Calculated properties

1. Pt2CuZn [Cmmm]: PBEsol volume 13.6 Å³/atom